r2SCAN gives an O atom (bonded to 2 In and 1 Zn; 2.96 Å from the defect) at an O vacancy holding one H (charge -1; as H on metal; the missing O was bonded to 4 In; nearest metals In at 1.9 Å, In at 2.0 Å, In at 2.5 Å, In at 2.7 Å and Ga at 3.6 Å) in a-InGaZnO$_{4}$ at a low density of 5.53 g/cm³ (remark: such values missed their lab check; a learned potential made the glass; metals trap two of the electrons, and in HSE06 such forms are almost never as stable as charge +1; includes a lasting rearrangement of the glass) a ¹⁷O quadrupole coupling C_Q (eQV_zz/h) of 5.08 MHz and an electric field gradient asymmetry parameter of 0.48.
LAK on r2SCAN geometries gives an O atom (bonded to 2 Ga and 1 Zn; 2.50 Å from the defect) at interstitial H (charge -1; as a hydroxyl; nearest metals Zn at 2.4 Å, Zn at 2.4 Å, Zn at 2.4 Å, Ga at 2.9 Å and Zn at 2.9 Å) in amorphous gallium zinc oxide with an atomic Ga:Zn ratio of 1:5 (remark: such values missed their lab check; a learned potential made the glass; metals trap two of the electrons, and in HSE06 such forms are almost never as stable as charge +1) a ¹⁷O quadrupole coupling C_Q (eQV_zz/h) of 4.78 MHz.
r2SCAN predicts that an O atom (bonded to 3 Zn at 1.88 to 1.91 Å) in amorphous In-Ga-Zn oxide (In:Ga:Zn = 1:1:2) (defect-free, quenched sample 2) (remark: such values missed their lab check; a learned potential made the glass) has a ¹⁷O quadrupole coupling C_Q (eQV_zz/h) of 4.76 MHz and an electric field gradient asymmetry parameter of 0.02.
HSE06 on r2SCAN geometries gives an O atom (bonded to 1 Ga and 2 Zn; to 1 In, 1 Ga and 2 Zn without the defect; 3.01 Å from the defect) at an O vacancy (charge +2; the missing O was bonded to 1 In, 2 Ga and 1 Zn; nearest metals In at 2.2 Å, Ga at 2.2 Å, Ga at 2.4 Å, Zn at 3.1 Å and Ga at 3.2 Å) in a-InGaZnO (In:Ga:Zn = 4:2:3) (remark: such values missed their lab check; a learned potential made the glass; the structure isn't a minimum in HSE06) a ¹⁷O quadrupole coupling C_Q (eQV_zz/h) of 3.80 MHz.
r2SCAN gives an O atom (bonded to 1 Ga and 2 Zn at 1.81 to 1.95 Å) (the lower in coupling of 2 such) in amorphous gallium zinc oxide with an atomic Ga:Zn ratio of 1:2 (defect-free, quenched sample 1) (remark: such values missed their lab check; a learned potential made the glass; the sign means little, as η is near 1) a ¹⁷O quadrupole coupling C_Q (eQV_zz/h) of 4.07 MHz and an electric field gradient asymmetry parameter of 0.93.
r2SCAN with semicore states gives an O atom (bonded to 1 In and 3 Zn at 1.94 to 2.17 Å) (the higher in coupling of 2 such) in amorphous In-Zn oxide (In:Zn = 1:5) (defect-free, quenched sample 1) (remark: such values missed their lab check; a learned potential made the glass) a ¹⁷O quadrupole coupling C_Q (eQV_zz/h) of 2.66 MHz.
HSE06 on r2SCAN geometries gives an O atom (bonded to 3 In and 1 Zn; to 3 In without the defect; 3.37 Å from the defect) at interstitial H (charge -1; as a hydroxyl; nearest metals In at 2.5 Å, In at 2.7 Å, Zn at 2.7 Å, In at 2.8 Å and Ga at 3.0 Å) in a-InGaZnO (In:Ga:Zn = 2:1:1) (remark: such values missed their lab check; a learned potential made the glass; metals trap two of the electrons, and in HSE06 such forms are almost never as stable as charge +1; includes a lasting rearrangement of the glass) a ¹⁷O quadrupole coupling C_Q (eQV_zz/h) of -2.83 MHz.
HSE06 on r2SCAN geometries predicts that an O atom (neighbours Ga at 1.82 Å (which has 5 O), Zn at 1.93 Å (4 O), In at 2.11 Å (5 O); 2.78 Å from the defect) at an O vacancy (charge +2; the missing O was bonded to 2 In and 1 Zn; nearest metals In at 2.6 Å, In at 2.6 Å, Zn at 2.9 Å, Ga at 3.1 Å and In at 3.5 Å) in a-InGaZnO (In:Ga:Zn = 3:1:1) (remark: such values missed their lab check; a learned potential made the glass; includes a lasting rearrangement of the glass) has a ¹⁷O quadrupole coupling C_Q (eQV_zz/h) of 5.18 MHz and an electric field gradient asymmetry parameter of 0.68.
r2SCAN predicts that an O atom (bonded to 2 In and 2 Ga at 1.87 to 2.22 Å) in amorphous In-Ga-Zn oxide (In:Ga:Zn = 4:1:1) (defect-free, quenched sample 4) (remark: such values missed their lab check; a learned potential made the glass) has a ¹⁷O quadrupole coupling C_Q (eQV_zz/h) of 3.07 MHz and an electric field gradient asymmetry parameter of 0.41.
r2SCAN gives an O atom (bonded to 3 Ga at 1.87 to 1.89 Å) in Ga$_{2}$O$_{3}$ (amorphous) (defect-free, quenched sample 1) (remark: such values missed their lab check; a learned potential made the glass) a ¹⁷O quadrupole coupling C_Q (eQV_zz/h) of 6.38 MHz and an electric field gradient asymmetry parameter of 0.34.
LAK on r2SCAN geometries gives an O atom (of a hydroxyl; neighbours Zn at 2.15 Å (which has 5 O), Zn at 2.20 Å (5 O), In at 2.25 Å (5 O), In at 2.61 Å (6 O); H at 0.998 Å; 1.0 Å from the defect) at interstitial H (charge -1; as a hydroxyl; nearest metals Zn at 2.3 Å, Zn at 2.3 Å, Zn at 2.5 Å, In at 2.6 Å and Ga at 2.7 Å) in a-InGaZnO (In:Ga:Zn = 5:1:6) (remark: such values missed their lab check; a learned potential made the glass; it may ionize in a larger cell; metals trap two of the electrons, and in HSE06 such forms are almost never as stable as charge +1; includes a lasting rearrangement of the glass) a ¹⁷O quadrupole coupling C_Q (eQV_zz/h) of -4.32 MHz and an electric field gradient asymmetry parameter of 0.51.